Task: estimate the r2SCAN result for PtMnSi (space group No. 62).
Answer: mass density 10.62 g cm⁻³, energy above the convex hull of competing phases -65 meV per atom, cohesive energy per atom 5.19 eV/atom and density of states at the Fermi level 0.40 per eV per atom

Q: What does r2SCAN give for Mo2Ti3GeC4 (space group No. 194)?
A: The mass density is 6.71 g cm⁻³, the energy above the convex hull of competing phases is 30 meV per atom, the cohesive energy per atom is 6.62 eV/atom and the density of states at the Fermi level is 0.44 per eV per atom.

Task: estimate the r2SCAN result for InNb2N (space group No. 194).
Answer: mass density 8.40 g cm⁻³, energy above the convex hull of competing phases 116 meV per atom, cohesive energy per atom 5.69 eV/atom and density of states at the Fermi level 0.46 per eV per atom

Q: What does r2SCAN give for Zn8Pd24RhLu6Ba6 (space group No. 221)?
A: The mass density is 9.40 g cm⁻³, the energy above the convex hull of competing phases is 58 meV per atom, the cohesive energy per atom is 4.14 eV/atom and the density of states at the Fermi level is 0.33 per eV per atom.

Q: What does r2SCAN give for lutetium molybdate (Lu2Mo3O12) (space group No. 113)?
A: The mass density is 5.00 g cm⁻³, the energy above the convex hull of competing phases is 13 meV per atom and the cohesive energy per atom is 6.20 eV/atom.

Q: What does r2SCAN give for SrCa3Ni13 (space group R3m)?
A: The mass density is 6.42 g cm⁻³, the energy above the convex hull of competing phases is 66 meV per atom, the cohesive energy per atom is 4.06 eV/atom and the density of states at the Fermi level is 0.73 per eV per atom.

Task: estimate the SCAN result for NbTiO4 (space group No. 7).
Answer: mass density 5.51 g cm⁻³ and density of states at the Fermi level 0.28 per eV per atom

Task: estimate the r2SCAN+rVV10 result for magnesium indium telluride (MgIn2Te4) (space group No. 166).
Answer: mass density 5.34 g cm⁻³, energy above the convex hull of competing phases 10 meV per atom and cohesive energy per atom 3.04 eV/atom
When MgIn2Te4 (β-Cu2HgI4 type, I-42m) is measured, the density is 5.39 g/cm³.

Task: estimate the r2SCAN result for InScS2 (space group No. 194).
Answer: mass density 4.13 g cm⁻³, energy above the convex hull of competing phases 42 meV per atom and cohesive energy per atom 4.59 eV/atom

Task: estimate the r2SCAN result for Mo35C4 (space group I4/mmm).
Answer: mass density 9.90 g cm⁻³, energy above the convex hull of competing phases 75 meV per atom, cohesive energy per atom 5.78 eV/atom and density of states at the Fermi level 0.61 per eV per atom

Q: What does r2SCAN give for BePt4 (space group No. 87)?
A: The mass density is 18.91 g cm⁻³, the energy above the convex hull of competing phases is 76 meV per atom, the cohesive energy per atom is 5.56 eV/atom and the density of states at the Fermi level is 0.95 per eV per atom.

Task: estimate the r2SCAN result for Zr2Y5N6F2 (space group No. 166).
Answer: mass density 6.04 g cm⁻³, energy above the convex hull of competing phases 37 meV per atom, cohesive energy per atom 6.51 eV/atom and density of states at the Fermi level 0.21 per eV per atom

Task: estimate the r2SCAN result for Au4Ru3V9 (space group No. 99).
Answer: mass density 11.14 g cm⁻³, energy above the convex hull of competing phases 102 meV per atom, cohesive energy per atom 4.85 eV/atom and density of states at the Fermi level 0.59 per eV per atom

Task: estimate the r2SCAN result for Pd4Sb (space group No. 12).
Answer: mass density 11.33 g cm⁻³, cohesive energy per atom 4.12 eV/atom and density of states at the Fermi level 0.389 per eV per atom

Task: estimate the r2SCAN+rVV10 result for wurtzite magnesium telluride.
Answer: mass density 3.77 g cm⁻³, energy above the convex hull of competing phases -493 meV per atom and cohesive energy per atom 3.19 eV/atom
In experiments on it, the density is 3.86 g/cm³ (wurtzite, calculated density). In experiments on MgTe (phase not stated), the cohesive energy is 2.86 eV per atom (heats of formation).

Q: What does r2SCAN give for 5H-BaIrO3 (space group C2/m)?
A: The mass density is 9.07 g cm⁻³, the energy above the convex hull of competing phases is 33 meV per atom, the cohesive energy per atom is 5.33 eV/atom and the density of states at the Fermi level is 0.37 per eV per atom.
In the lab, it shows a density of 9.08 g/cm³ (5H, crystallographic density).